Calculated properties

With r²SCAN, we obtain for S replacing Si at the NiSi$_2$(111)/α-quartz SiO$_2$(0001) coincidence interface (Si-terminated NiSi$_2$, O-terminated SiO$_2$) (solute coverage 1 atom per 0.88 nm², 7:4 coincidence cell, 19.1° rotation, SiO$_2$ strained 2.4% and 2.4%) (remark: not checked against measurements; an idealized interface, with no sites tried inside the SiO2; the partner has distorted; the conductor would break within itself first; the bare oxygen-rich face may have a lower form) a free-surface segregation energy from a substitutional site in bulk NiSi2 (negative if bound) (solute on the NiSi2 fracture surface) of -3.23 eV.
Calculations on C-site Ca in 4H-silicon carbide (4H host, Ca at a hexagonal C site (off-site relaxed), charge +3, 1 unpaired electron, without free-carrier scattering, 1e20 defects per cm³, averaged over all directions) with PBEsol (partly with r2SCAN force constants) + T-matrix and Boltzmann transport (remark: the same calculation in r2SCAN missed its lab check on dopants that give free carriers; leaves out scattering by the defect's spin or reorientation; may not be converged in the phonon mesh; rough, as its electronic state depends on the k-points) yield a lattice thermal conductivity at 300 K (with only the defect's mass change) of 293 W/(m K).
With r2SCAN on HSE06 geometries, we obtain for the complex formed by Si-site B and O-site F in sinoite (disilicon dinitride oxide) (charge -1, spin 1/2, about C1 symmetry, nucleus: N with 3 Si at 1.70 to 1.80 Å, 1.8 Å from the atom with the most spin) (remark: this charge is never the stable one) a quadrupole coupling eQVzz/h of ¹⁴N of -2.26 MHz and a net spin on the atom (in its Voronoi cell) of 0.014 electrons.
Calculations on cubic zirconium nitride [No. 225] ([111] tensile test under a steady hydrostatic tensile preload of 2 GPa, otherwise free to deform, stress and strain zeroed after preloading) with r²SCAN yield a strain enthalpy (at 15% tensile strain) of 258.5 meV/atom and a strain enthalpy (at 17.5% tensile strain) of 347.5 meV/atom.
With rev-vdW-DF2 on r2SCAN+rVV10 geometries, we obtain for the reaction Si-O + CH3OH → Si-OCH3 + H-O of one molecule with one Si-O bond in organosilicate glass (SiCOH) with one methyl group to each Si (modelled as Si22C22O33H66) (mean over 3 typical bonds) (remark: the same calculation in r2SCAN+rVV10 missed its lab check on reaction energies; the glass is a bond-switching model) a reaction energy (from the free gas and the empty glass, negative if favourable) of 0.22 eV.
Calculations on C on Si's site next to a vacancy of O in α-quartz SiO2 [P3221] (net spin 1 μB at charge -1 and 0 μB at charge -2) with HISS + one-dimensional multiphonon theory with HSE06 coupling (remark: it has rearranged away from the named sites; the repulsion is overstated; such values missed their lab check badly, and real capture can be far faster) yield a direct multiphonon capture cross-section at 300 K (electron capture at charge -1) of 3.3e-21 cm².
Calculations on F on O's site next to Mg on Zr's site in monoclinic ZrO2 [P21/c] (charge 0, spin 1/2, on the O site with 3 Zr at a mean 2.09 Å, about C1 symmetry, nucleus: Mg with 1 F at 2.06 Å and 6 O at 2.14 to 2.45 Å, part of the defect, 2.18 Å from the atom with the most spin) with DD-PBE0 on HSE06 geometries (remark: this charge is never the stable one) yield a quadrupole coupling eQVzz/h of ²⁵Mg of -4.33 MHz and a net spin on the atom (in its Voronoi cell) of -0.003 electrons.
With r2SCAN molecular dynamics, we obtain for one impact of a neutral 50 eV Ar atom on monoclinic HfO$_2$($\bar{1}$11) after fluorination to a coverage of 18.3 F/nm² (incident along the normal, on a line that passes 1.88 Å from F 1.8 Å above the top and 1.18 Å from F 1.2 Å above the top, slab at 0 K) (remark: one trajectory, not a mean) a greatest recoil energy of any of the slab's F atoms of 13.94 eV.
Calculations on the complex formed by Al-site Mg and a vacancy on the Al sublattice in wurtzite aluminum nitride (total spin moment of 2 μB in the -2 charge state and 1 μB in the -3 charge state) with r²SCAN (remark: the pair isn't bound at some charges; such values missed their lab check) yield a relaxation energy (charge -2, from the geometry of charge -3) of 0.50 eV, a Huang Rhys factor (charge -2, from the geometry of charge -3) of 7.6, an effective phonon energy (charge -2, along the -2/-3 configuration coordinate) of 52 meV, a relaxation energy (charge -3, from the geometry of charge -2) of 0.63 eV, a Huang Rhys factor (charge -3, from the geometry of charge -2) of 9.1 and an effective phonon energy (charge -3, along the -2/-3 configuration coordinate) of 59 meV.
Calculations on [Cu(NO$_3$)$_3$]²⁻(aq) (distorted trigonal planar, singlet, ligand bound by 3 O; ligand, in any protonation state: nitrate) with B3LYP-D4/C-PCM with no outer waters yield a zero-point energy of 118.9 kJ/mol and a coordination number of Cu of 3.
With PBEsol on HSE06 geometries, we obtain for Mg-site Cu in B1 magnesium oxide (charge +1, spin 1, about Oh symmetry, nucleus: Mg with 6 O at 2.08 to 2.11 Å, 2.98 Å from the atom with the most spin, mean of 12 alike) a net spin on the atom (in its Voronoi cell) of -0.002 electrons.
With binary-encounter-Bethe (BEB) theory on G0W0 levels//ωB97X-D3(BJ), we obtain for gaseous MoCp2(OMe) (name: bis(cyclopentadienyl)(methoxo)molybdenum) (remark: not checked against measurements) an electron-impact ionization rate coefficient (Maxwellian electrons, kT = 2 eV) of 3e-15 m³/s, an electron-impact ionization rate coefficient (Maxwellian electrons, kT = 3 eV) of 1.5e-14 m³/s, an electron-impact ionization rate coefficient (Maxwellian electrons, kT = 5 eV) of 6.9e-14 m³/s and an electron-impact ionization rate coefficient (Maxwellian electrons, kT = 10 eV) of 2.9e-13 m³/s.